Simulation summary

Within PBEsol+DMFT at 600 K, paramagnetic, BaVO$_{3}$ [P6$_{3}$/mmc] (double counting: following, bands: pbesol, kelvin: 600) is found to have a DMFT gap in the paramagnetic phase of 0.0 eV, a DMFT mass enhancement of 1.86, a DMFT Sommerfeld coefficient C$_{el}$/T per formula unit of 13.3 mJ/(mol K²), a largest dynamically screened local magnetic moment along a single axis in the paramagnetic phase (DMFT) of 0.57 μ_B and a largest unscreened (instantaneous) local moment along one axis within DMFT of 1.59 μ_B.
Fe3Co5 [P4/mmm] was studied in r²SCAN, where its formation energy from the elements equals -0.15 eV atom⁻¹.
Cr2Cu5Ga3 [P21/m] was studied in r²SCAN, where its volume per atom equals 13.0 Å3/atom.
Within r²SCAN, Hf$_{3}$TiN$_{5}$ [P-1] is found to have a net spin moment of 0.00 μ_B/atom.
Within r2SCAN+rVV10, UReO6 [P21/c] is found to have a density of 7.35 g/cm³, an E$_{hull}$ (compound itself excluded from the hull) of 134 meV per atom and a cohesive energy E$_{c}$ of 6.26 eV atom⁻¹.
Within r2SCAN+rVV10, In$_{2}$HfGeTe$_{6}$ [P2$_{1}$/m] is found to have a volume per atom of 31.3 Å3/atom.
Li$_{2}$CoO$_{2}$ [P-3m1] was studied in r2SCAN+U, where its net spin moment equals 0.00 μ_B/atom.
Within HSE06 fit to orders, Monte Carlo, SrLaFeWO$_{6}$ [P2$_{1}$/m] (couplings: orders-hse06, transition: Néel, kelvin: 300) (remark: classical, and 269 K with the quantum factor) is found to have a Néel temperature from HSE06 energy mapping of 113 K.